## RuW2C2N (Amm2, #38)
LAK results
density of states within about 0.2 eV of the Fermi level: 0.289 states/eV per atom